Relaxed structures from a DFT study of interstitial Na at the perfect basal screw dislocation in ZnO (P63mc)

They can include metastable forms and reference structures, such as a clean host or a free molecule. Learned potentials proposed many of the starting structures, and made any amorphous part.

The defect in the dipole's cell (NaO288Zn288), relaxed in r2SCAN:
577
Lattice="16.8602 -15.5683 1.6174 16.7856 15.5684 -1.618 0 0 12.941" pbc="T T T"
O 23.573 7.452 -0.728
Zn 10.506 8.037 -0.612
Zn 21.722 8.112 -0.514
O 21.72 10.084 -0.484
O 21.724 4.853 -0.442
Zn 12.37 5.473 -0.39
O 12.375 7.444 -0.447
O 17.977 7.478 -0.404
Zn 16.107 8.099 -0.379
O 16.113 10.071 -0.369
Zn 12.381 10.663 -0.44
Zn 17.976 10.708 -0.38
Zn 21.754 2.877 -0.295
O 16.113 4.871 -0.313
Zn 17.972 5.509 -0.327
O 17.979 12.68 -0.293
Zn 16.109 13.297 -0.268
O 12.339 2.267 -0.189
O 17.965 2.273 -0.172
Zn 16.096 2.903 -0.144
O 16.135 -0.317 0.118
O 21.84 -0.298 0.113
Zn 17.991 0.311 0.106
Zn 12.371 0.309 0.19
O 3.936 2.299 0.218
Zn 30.122 2.907 0.195
O 17.994 -2.899 0.309
Zn 16.119 -2.292 0.294
O 12.377 -2.918 0.377
Zn 21.784 -2.302 0.402
O 10.53 -0.305 0.409
O 26.378 2.223 0.391
Zn 7.712 2.868 0.468
Zn 10.524 -2.268 0.573
Zn 23.697 0.233 0.587
O 7.712 4.845 0.607
Zn 26.376 5.471 0.583
O 10.518 -5.508 0.659
Zn 23.623 -4.929 0.727
O 23.601 -2.958 0.759
Zn 6.792 -4.844 0.94
Zn 24.565 2.85 0.931
O 24.526 4.819 0.928
Zn 24.515 8.105 0.884
O 27.388 -5.561 1.021
O 6.787 -2.869 0.999
Zn 9.553 5.452 1.028
O 9.554 7.43 1.008
Zn 27.398 -2.311 1.14
O 20.778 7.474 1.095
Zn 20.778 10.715 1.131
Zn 4.928 -2.257 1.22
O 13.31 4.86 1.229
Zn 20.78 5.503 1.167
O 15.176 7.466 1.237
Zn 13.305 8.079 1.171
Zn 18.913 8.108 1.212
O 13.317 10.05 1.18
O 18.916 10.081 1.234
O 29.263 -2.936 1.294
Zn 6.78 0.362 1.288
O 9.485 2.245 1.256
O 20.77 2.263 1.324
O 18.917 4.877 1.287
Zn 15.171 5.496 1.303
Zn 15.176 10.692 1.25
O 15.185 12.663 1.349
Zn 18.91 13.309 1.326
O 27.488 -0.356 1.411
O 4.939 -0.286 1.438
Zn 13.287 2.895 1.43
Zn 18.908 2.908 1.437
O 32.986 -0.299 1.522
Zn 1.202 0.335 1.509
Zn 29.307 0.314 1.504
O 15.154 2.271 1.468
O 18.964 -0.311 1.717
Zn 15.18 0.305 1.727
Zn 20.816 0.317 1.711
O 15.204 -13.277 1.76
Zn 18.938 -12.641 1.762
O 13.325 -0.319 1.806
O 29.203 2.277 1.829
Zn 4.88 2.928 1.838
O 18.945 -10.667 1.926
Zn 15.199 -10.067 1.924
O 15.186 -2.911 1.912
Zn 18.939 -2.29 1.919
O 13.332 -10.692 2.007
Zn 20.812 -10.05 2.017
O 15.192 -8.092 2
Zn 18.943 -7.461 2.013
O 18.948 -5.481 2.006
Zn 15.189 -4.886 2
O 20.814 -2.88 2.033
Zn 13.316 -2.29 1.99
Zn 9.54 0.331 2.014
Zn 27.346 2.886 1.991
O 20.81 -8.074 2.126
Zn 13.321 -7.484 2.074
O 13.325 -5.509 2.09
Zn 20.816 -4.869 2.103
O 6.709 2.26 2.061
O 9.576 -8.121 2.247
O 9.567 -2.889 2.191
O 24.725 -0.381 2.174
O 27.326 4.854 2.202
Zn 6.761 5.48 2.23
Zn 24.565 -7.506 2.335
O 24.576 -5.525 2.346
Zn 9.582 -4.862 2.271
Zn 24.61 -2.349 2.338
Zn 23.576 5.505 2.523
O 23.571 7.474 2.498
O 7.729 -5.49 2.554
Zn 26.442 -4.92 2.625
Zn 7.74 -2.241 2.623
O 23.529 2.22 2.611
O 10.511 4.845 2.644
Zn 10.498 8.066 2.622
Zn 21.717 8.12 2.707
O 21.72 10.091 2.746
O 3.99 -2.881 2.834
O 26.44 -2.948 2.752
O 21.718 4.882 2.797
Zn 12.365 5.483 2.844
O 12.365 7.455 2.788
O 17.975 7.483 2.827
Zn 12.373 10.671 2.794
Zn 17.976 10.71 2.849
Zn 30.175 -2.289 2.915
O 7.787 -0.27 2.863
Zn 10.482 2.884 2.877
Zn 21.7 2.92 2.936
O 16.109 4.872 2.921
Zn 17.967 5.514 2.894
Zn 16.104 8.102 2.854
O 16.114 10.074 2.868
O 17.978 12.682 2.94
Zn 26.447 0.287 2.983
O 12.338 2.266 3.042
Zn 16.108 13.298 2.969
O 2.138 -0.288 3.126
O 30.213 -0.321 3.127
Zn 32.064 0.324 3.148
Zn 3.998 0.351 3.064
O 17.959 2.274 3.051
Zn 16.088 2.904 3.082
O 16.127 -0.318 3.346
Zn 17.979 0.31 3.31
O 18.006 -13.267 3.382
Zn 16.14 -12.651 3.378
O 21.746 -0.298 3.414
Zn 12.367 0.307 3.414
Zn 30.133 2.909 3.449
O 16.14 -10.678 3.543
Zn 18.007 -10.051 3.544
O 17.998 -2.897 3.538
Zn 16.12 -2.293 3.527
Zn 23.57 0.373 3.454
O 3.937 2.3 3.454
O 21.752 -10.668 3.634
Zn 12.4 -10.075 3.628
O 18.004 -8.074 3.633
Zn 16.13 -7.473 3.617
O 16.135 -5.496 3.619
Zn 18 -4.878 3.621
O 12.378 -2.915 3.606
Zn 21.764 -2.302 3.648
O 10.527 -0.306 3.64
O 26.342 2.233 3.598
O 12.382 -8.1 3.694
Zn 21.758 -7.461 3.74
O 21.756 -5.475 3.73
Zn 12.385 -4.887 3.705
Zn 7.713 2.87 3.704
Zn 10.523 -2.27 3.805
O 7.714 4.846 3.842
Zn 26.397 5.513 3.814
Zn 10.521 -7.47 3.857
O 10.52 -5.497 3.891
O 23.611 -8.107 3.956
Zn 23.628 -4.885 3.954
O 23.607 -2.9 3.962
Zn 24.579 2.966 4.123
Zn 24.511 8.109 4.12
Zn 6.794 -4.845 4.173
O 6.789 -2.869 4.233
O 24.533 4.911 4.15
O 9.548 7.442 4.237
O 27.371 -5.527 4.251
Zn 9.552 5.464 4.261
O 20.77 7.511 4.324
Zn 27.38 -2.292 4.37
Zn 20.757 5.55 4.387
Zn 13.299 8.087 4.406
Zn 18.901 8.125 4.444
O 13.311 10.059 4.413
Zn 20.779 10.715 4.365
O 29.236 -2.925 4.527
Zn 4.929 -2.258 4.454
Zn 6.783 0.362 4.522
O 9.487 2.244 4.492
O 13.306 4.864 4.461
O 18.904 4.895 4.519
Zn 15.165 5.501 4.534
O 15.17 7.472 4.47
O 18.913 10.094 4.468
Zn 15.171 10.697 4.483
O 27.407 -0.328 4.593
O 20.735 2.293 4.572
O 15.171 12.669 4.582
Zn 18.912 13.309 4.559
O 4.942 -0.287 4.672
Zn 1.202 0.336 4.748
Zn 29.248 0.31 4.728
O 15.147 2.275 4.697
Zn 13.278 2.899 4.661
Zn 18.857 2.934 4.668
O 32.987 -0.3 4.768
Zn 15.156 0.308 4.944
Zn 20.693 0.359 4.937
O 15.212 -13.276 5.002
Zn 18.94 -12.638 5
O 13.307 -0.32 5.035
O 18.899 -0.316 4.965
O 15.179 -2.915 5.139
O 29.17 2.276 5.06
Zn 4.881 2.93 5.072
O 13.337 -10.691 5.249
O 18.947 -10.664 5.162
Zn 15.204 -10.066 5.162
O 15.191 -8.091 5.235
Zn 18.944 -7.458 5.248
O 18.953 -5.476 5.241
Zn 15.186 -4.889 5.233
Zn 13.312 -2.289 5.222
Zn 18.921 -2.301 5.163
O 24.687 -0.304 5.196
Zn 9.544 0.33 5.25
Zn 27.314 2.887 5.219
Zn 20.813 -10.043 5.251
Zn 13.321 -7.482 5.313
O 13.322 -5.507 5.326
Zn 20.816 -4.855 5.347
O 20.811 -2.852 5.293
O 6.709 2.26 5.295
O 20.811 -8.067 5.36
O 9.569 -2.886 5.427
O 27.316 4.852 5.434
O 9.583 -8.088 5.48
Zn 9.583 -4.861 5.507
Zn 6.763 5.485 5.463
Zn 24.562 -7.481 5.569
O 24.566 -5.497 5.577
Zn 24.58 -2.276 5.565
O 23.568 7.491 5.738
O 7.728 -5.484 5.79
O 23.48 2.482 5.777
Zn 23.57 5.519 5.77
Zn 10.496 8.072 5.85
Zn 26.428 -4.882 5.86
Zn 7.74 -2.241 5.858
O 10.511 4.847 5.876
Zn 21.711 8.126 5.948
O 26.404 -2.901 5.982
Zn 23.316 0.617 6.025
O 21.685 4.971 6.033
O 12.362 7.459 6.023
O 21.718 10.099 5.984
Zn 12.366 10.681 6.028
O 3.991 -2.88 6.068
Zn 30.162 -2.282 6.147
O 7.789 -0.27 6.098
Zn 10.483 2.886 6.111
Zn 12.366 5.486 6.08
Zn 17.956 5.531 6.13
O 17.97 7.497 6.062
Zn 16.096 8.109 6.088
O 16.111 10.079 6.099
Zn 17.973 10.716 6.085
Zn 26.391 0.302 6.191
Zn 21.594 3.04 6.18
O 16.102 4.88 6.154
O 17.976 12.687 6.173
Zn 16.106 13.301 6.198
O 30.176 -0.313 6.347
Zn 4.002 0.35 6.298
O 12.34 2.268 6.279
O 17.935 2.287 6.289
Zn 16.059 2.915 6.319
O 2.143 -0.289 6.36
Zn 32.034 0.321 6.379
Zn 17.894 0.327 6.537
O 18.008 -13.266 6.619
Zn 16.143 -12.65 6.622
O 16.066 -0.326 6.574
O 21.769 -0.234 6.73
Zn 12.371 0.307 6.654
O 3.938 2.3 6.688
Zn 30.113 2.901 6.68
O 16.141 -10.677 6.783
Zn 18.007 -10.05 6.78
O 12.38 -2.912 6.843
O 17.973 -2.915 6.767
Zn 16.101 -2.297 6.76
O 26.289 2.233 6.818
O 21.754 -10.665 6.867
Zn 12.394 -10.077 6.866
O 12.379 -8.102 6.931
O 18.002 -8.073 6.865
Zn 16.125 -7.478 6.855
O 16.124 -5.502 6.855
Zn 12.386 -4.884 6.942
Zn 17.99 -4.893 6.855
Zn 21.766 -2.293 6.908
O 10.529 -0.306 6.877
Zn 7.714 2.868 6.937
Zn 21.762 -7.457 6.973
O 21.765 -5.469 6.963
Zn 10.524 -2.269 7.042
Zn 26.382 5.505 7.049
Zn 10.522 -7.462 7.101
O 10.52 -5.489 7.13
O 7.714 4.845 7.073
O 23.613 -8.102 7.187
Zn 23.63 -4.855 7.19
O 23.618 -2.858 7.201
Zn 6.795 -4.844 7.409
Zn 24.543 2.953 7.413
O 24.52 4.906 7.396
Zn 24.509 8.111 7.36
O 27.365 -5.52 7.468
O 6.79 -2.867 7.469
Zn 9.551 5.463 7.491
O 9.547 7.442 7.465
Zn 27.358 -2.28 7.615
O 20.764 7.533 7.572
Zn 13.301 8.088 7.639
O 13.312 10.059 7.639
Zn 20.777 10.716 7.604
Zn 4.929 -2.26 7.689
O 9.488 2.244 7.726
O 13.31 4.861 7.694
Zn 20.74 5.577 7.658
O 15.173 7.473 7.707
Zn 18.891 8.134 7.684
O 18.908 10.102 7.705
Zn 15.173 10.698 7.718
O 29.22 -2.914 7.757
O 27.353 -0.313 7.798
Zn 6.785 0.361 7.758
O 20.693 2.314 7.794
O 18.89 4.913 7.756
Zn 15.168 5.503 7.777
O 15.177 12.67 7.812
Zn 18.91 13.309 7.794
O 4.943 -0.287 7.908
O 15.152 2.274 7.945
Zn 13.281 2.896 7.901
Zn 18.817 2.961 7.912
O 32.984 -0.297 7.987
Zn 1.2 0.334 7.977
Zn 29.207 0.302 7.956
O 15.195 -13.277 8.235
Zn 18.942 -12.638 8.236
O 18.777 -0.348 8.174
Zn 15.161 0.306 8.206
Zn 20.508 0.398 8.21
O 13.308 -0.319 8.28
O 29.147 2.271 8.289
Zn 4.882 2.927 8.307
O 18.947 -10.664 8.398
Zn 15.195 -10.069 8.399
O 15.178 -2.915 8.383
Zn 18.899 -2.324 8.391
Zn 27.285 2.865 8.449
O 13.329 -10.697 8.485
Zn 20.814 -10.044 8.484
O 15.188 -8.094 8.473
Zn 18.94 -7.465 8.485
O 18.939 -5.484 8.478
Zn 15.184 -4.89 8.472
O 20.783 -2.89 8.502
Zn 13.309 -2.288 8.462
Zn 9.545 0.33 8.486
Zn 23.06 0.434 8.503
O 6.711 2.259 8.53
O 20.811 -8.068 8.589
Zn 13.317 -7.484 8.552
O 13.319 -5.51 8.563
Zn 20.808 -4.88 8.581
O 9.579 -8.094 8.716
Zn 9.583 -4.86 8.747
O 9.57 -2.885 8.664
O 27.304 4.836 8.663
Zn 6.763 5.478 8.695
Zn 24.559 -7.477 8.802
O 24.562 -5.491 8.809
Zn 24.599 -2.325 8.86
O 24.68 -0.396 8.875
O 7.728 -5.482 9.029
O 23.456 2.302 8.986
Zn 23.564 5.516 9.014
O 23.566 7.484 8.978
Zn 26.438 -4.911 9.101
Zn 7.74 -2.241 9.094
O 10.511 4.848 9.108
Zn 10.505 8.043 9.082
O 26.438 -2.944 9.233
Zn 21.712 8.128 9.196
O 21.718 10.099 9.224
O 3.99 -2.878 9.304
O 7.79 -0.27 9.335
Zn 10.483 2.886 9.345
O 21.692 4.928 9.261
Zn 12.37 5.476 9.315
O 12.373 7.447 9.256
O 17.972 7.494 9.304
Zn 16.099 8.107 9.326
O 16.11 10.078 9.335
Zn 12.376 10.674 9.263
Zn 17.973 10.715 9.326
Zn 30.166 -2.284 9.373
Zn 21.632 2.985 9.413
O 16.108 4.873 9.393
Zn 17.962 5.528 9.389
O 17.976 12.687 9.411
Zn 16.105 13.299 9.432
O 30.188 -0.313 9.55
Zn 3.999 0.348 9.532
Zn 26.391 0.285 9.483
O 12.339 2.268 9.517
O 17.954 2.274 9.542
O 2.139 -0.288 9.592
Zn 32.043 0.323 9.601
Zn 16.079 2.907 9.566
O 21.656 -0.283 9.732
O 16.088 -0.322 9.832
Zn 17.929 0.313 9.839
O 18.003 -13.267 9.851
Zn 16.137 -12.652 9.85
Zn 12.372 0.308 9.897
O 3.937 2.299 9.923
Zn 30.108 2.903 9.899
O 16.138 -10.68 10.016
Zn 18.004 -10.054 10.016
O 17.978 -2.907 10.021
Zn 16.104 -2.296 10.002
O 21.753 -10.669 10.101
Zn 12.379 -10.084 10.1
O 18 -8.077 10.103
Zn 16.126 -7.477 10.09
O 16.125 -5.501 10.092
Zn 17.991 -4.886 10.098
O 12.378 -2.916 10.083
Zn 21.747 -2.283 10.105
O 10.53 -0.305 10.116
O 26.294 2.235 10.072
O 12.373 -8.108 10.167
Zn 21.758 -7.469 10.209
O 21.755 -5.486 10.198
Zn 12.382 -4.888 10.179
Zn 7.713 2.866 10.172
Zn 10.514 -7.474 10.342
Zn 10.524 -2.269 10.279
O 7.713 4.844 10.31
Zn 26.361 5.469 10.283
O 23.613 -8.11 10.417
O 10.517 -5.5 10.368
Zn 23.619 -4.879 10.436
O 23.589 -2.891 10.48
Zn 6.794 -4.844 10.648
Zn 24.504 2.871 10.644
O 24.501 4.832 10.621
Zn 24.51 8.104 10.599
O 27.386 -5.555 10.698
O 6.789 -2.867 10.706
Zn 9.553 5.454 10.73
O 9.555 7.433 10.706
O 20.774 7.494 10.811
Zn 20.777 10.716 10.843
Zn 4.928 -2.26 10.926
Zn 27.388 -2.292 10.854
Na 23.553 0.263 10.901
O 13.312 4.858 10.932
Zn 20.77 5.53 10.907
O 15.176 7.467 10.943
Zn 13.304 8.079 10.875
Zn 18.907 8.119 10.923
O 13.316 10.05 10.878
O 18.913 10.09 10.941
O 29.254 -2.925 10.992
O 27.448 -0.328 11.029
Zn 6.782 0.36 10.994
O 9.487 2.245 10.961
O 20.761 2.271 11.034
O 18.912 4.883 10.993
Zn 15.171 5.497 11.013
Zn 15.174 10.695 10.957
Zn 18.909 13.308 11.031
O 4.941 -0.287 11.144
Zn 13.286 2.894 11.137
O 15.186 12.666 11.052
O 32.981 -0.297 11.217
Zn 1.199 0.333 11.211
Zn 29.277 0.315 11.182
O 15.154 2.273 11.184
Zn 18.895 2.917 11.157
O 18.935 -0.313 11.424
Zn 20.77 0.329 11.442
O 15.191 -13.276 11.465
Zn 18.939 -12.642 11.469
O 13.316 -0.32 11.519
Zn 15.168 0.307 11.454
O 29.17 2.278 11.524
Zn 4.88 2.926 11.543
O 18.944 -10.669 11.632
Zn 15.193 -10.069 11.632
O 15.179 -2.913 11.625
Zn 18.925 -2.294 11.629
O 13.327 -10.696 11.714
Zn 20.811 -10.054 11.72
O 15.188 -8.094 11.708
Zn 18.942 -7.463 11.719
O 18.946 -5.483 11.714
Zn 15.184 -4.888 11.71
O 20.803 -2.875 11.737
Zn 13.311 -2.29 11.699
Zn 9.543 0.331 11.721
Zn 27.3 2.867 11.682
O 20.808 -8.079 11.825
Zn 13.317 -7.487 11.784
O 13.321 -5.512 11.798
Zn 20.812 -4.866 11.813
O 6.71 2.259 11.766
O 9.568 -2.889 11.9
O 27.306 4.839 11.898
Zn 6.762 5.474 11.933
O 9.571 -8.123 11.952
Zn 24.564 -7.504 12.034
O 24.576 -5.521 12.04
Zn 9.581 -4.862 11.983
Zn 24.655 -2.408 12.103
O 7.727 -5.491 12.265
Zn 26.46 -4.965 12.333
Zn 7.74 -2.24 12.33
O 24.901 -0.522 12.27
O 23.563 2.159 12.306
O 10.511 4.845 12.348
Zn 23.582 5.479 12.252
O 26.504 -3.012 12.465
O 3.989 -2.88 12.541
Zn 30.174 -2.288 12.615
O 7.789 -0.27 12.571
Zn 10.483 2.883 12.582
Zn 26.561 0.269 12.74
O 2.136 -0.288 12.828
O 30.202 -0.316 12.803
Zn 3.997 0.349 12.767
Zn 32.058 0.323 12.843
O 18.002 -13.269 13.085
Zn 16.136 -12.652 13.08
O 16.139 -10.68 13.248
Zn 18.005 -10.053 13.249
O 21.752 -10.67 13.339
Zn 12.38 -10.085 13.332
O 18.003 -8.077 13.338
Zn 16.129 -7.474 13.323
O 16.133 -5.498 13.326
Zn 17.998 -4.879 13.33
O 12.376 -8.109 13.401
Zn 21.754 -7.48 13.443
O 21.75 -5.499 13.429
Zn 12.381 -4.891 13.413
Zn 10.513 -7.484 13.569
O 23.614 -8.112 13.656
